Q: What does r²SCANh give for Mg3HgTe4 [P-43m]?
A: The volume per atom is 33.9 Å3/atom.